Calculated properties

r²SCAN gives the Nb-V-W compound Nb2V4W5 (P-1) a 4d-projected local density of states at the Fermi level per eV per niobium atom of 0.65, a 3d-projected local density of states at the Fermi level per eV per vanadium atom of 1.21 and a 5d-projected local density of states at the Fermi level per eV per tungsten atom of 0.42. r²SCAN gives the Ta-V-Pd compound Ta6VPd (I4/mmm) a 5d-projected local density of states at the Fermi level per eV per tantalum atom of 0.58, a 3d-projected local density of states at the Fermi level per eV per vanadium atom of 1.23 and a 4d-projected local density of states at the Fermi level per eV per palladium atom of 0.22. r²SCAN gives the Y-Ir-Pd compound Y3IrPd2 (Cmmm) a 4d-projected local density of states at the Fermi level per eV per yttrium atom of 0.52, a 5d-projected local density of states at the Fermi level per eV per iridium atom of 0.39 and a 4d-projected local density of states at the Fermi level per eV per palladium atom of 0.17. r²SCAN+rVV10 gives KPtCl6 (C2/c) a 5d-projected local density of states at the Fermi level per eV per platinum atom of 0.77 and a 3p-projected local density of states at the Fermi level per eV per chlorine atom of 0.59. r²SCAN predicts that the La-Ir-In-Ga compound LaIrIn4Ga (P4/mmm) has a 5d-projected local density of states at the Fermi level per eV per lanthanum atom of 0.36, a 4f-projected local density of states at the Fermi level per eV per lanthanum atom of 0.14, a 5d-projected local density of states at the Fermi level per eV per iridium atom of 0.33, a 5s-projected local density of states at the Fermi level per eV per indium atom of 0.059, a 5p-projected local density of states at the Fermi level per eV per indium atom of 0.21 and a 4s-projected local density of states at the Fermi level per eV per gallium atom of 0.046. r²SCAN+rVV10 predicts that tantalum selenide (Ta5Se2) (I4/mmm) has a 5d-projected local density of states at the Fermi level per eV per tantalum atom of 0.71 and a 4p-projected local density of states at the Fermi level per eV per selenium atom of 0.14. r²SCAN predicts that the Mg-Pt-Al compound Mg2PtAl3 (P63/mmc) has a 5d-projected local density of states at the Fermi level per eV per platinum atom of 0.12 and a 3p-projected local density of states at the Fermi level per eV per aluminum atom of 0.28. r²SCAN predicts that the La-Ir-Cu compound La2IrCu (P21/m) has a 5d-projected local density of states at the Fermi level per eV per lanthanum atom of 0.93, a 4f-projected local density of states at the Fermi level per eV per lanthanum atom of 0.082, a 5d-projected local density of states at the Fermi level per eV per iridium atom of 0.22 and a 3d-projected local density of states at the Fermi level per eV per copper atom of 0.066.